Computed values

FeCo4Ni8 (space group C2/m)
functional: r²SCAN
density of states N(E) averaged over approximately EF ± 0.4 eV: 0.885 states/eV per atom
spin polarisation in the vicinity of the Fermi level: -68.12 %
maximum local spin moment: 3.024 μB

AgCu2SbSe4 (space group I-42m), point defect Mg_Ag, 1 in 4
functional: PBEsol
density of states N(E) averaged over approximately EF ± 0.4 eV: 0.338 states/eV per atom